PBEsol gives Ti2NiF9 (P-3m1) a formation energy of -2.96 eV/atom.

r2SCAN gives rhombohedral KIn₂TiCl₆ (R3, #146) (remark: doubtful: it includes the strain energy of another functional's geometry) a formation energy of -1.56 eV/atom.

TM predicts that trigonal Mo₃S₂Te₄ (P3m1, #156) (remark: doubtful: it includes the strain energy of another functional's geometry) has a formation energy of -0.34 eV/atom.

r2SCAN predicts that Mg4SSe2Te (I-42m) has a formation energy of -1.40 eV/atom.

PET-OMat-S (machine-learned potential) gives tetragonal ScTiNi₂ (P4/mmm, #123) a formation energy of -0.44 eV/atom.

r2SCAN predicts that rhombohedral SrAl₂PbO₆ (R32, #155) has a formation energy of -2.57 eV/atom.

HSE06 gives orthorhombic Sr₄AuCd₃ (Pmm2, #25) a formation energy of -0.39 eV/atom.

r2SCAN gives tetragonal WRu₃IrSi₅ (P4mm, #99) a formation energy of -0.40 eV/atom.